Calculated properties

compound; symmetry; method; formation energy [eV per atom]; expt.
ReGa3; Pnma; DFT-r2SCAN; -0.12; -
Pt2PbBi; P-6m2; DFT-r2SCAN; -0.29; -
tetragonal bismuth(III) phosphate; I41/amd, #141; DFT-r2SCAN; -2.06; BiPO4 (monoclinic, P21/c): formation enthalpy = -1173 kJ/mol
cubic HoAgCdZn; F-43m, #216; DFT-r2SCAN; -0.33; -
hexagonal Mg2InN; P63/mmc, #194; DFT-r2SCAN; -0.56; -
monoclinic ThZr(CN2)N2; Pm, #6; DFT-r2SCAN; -1.27; -
cubic Cs2LiGaF6; Fm-3m, #225; DFT-r2SCAN; -3.03; -
orthorhombic BaGe5; Imma, #74; r²SCAN+rVV10; -0.22; -
tetragonal PrBi2AuO4; P4/mmm, #123; DFT-r2SCAN; -1.76; -
orthorhombic ordered GaI0.5Br0.5; Amm2, #38; r²SCAN+D4; -0.39; -
cubic KNa2Bi; Fm-3m, #225; DFT-r2SCAN; -0.53; -
rhombohedral In2SCl3; R-3m, #166; r²SCAN+rVV10; -1.10; -
tetragonal NBT; P4mm, #99; DFT-r2SCAN; -2.64; -
KYCdTe3; Cmcm; r²SCAN+rVV10; -1.26; -
BaH2; P63/mmc; HSE06+D3; -0.52; BaH2 (orthorhombic, Pnma): formation enthalpy = -171.5 kJ/mol (298 K)
tetragonal CaPt2Al2; P4/nmm, #129; r²SCAN+rVV10; -1.07; -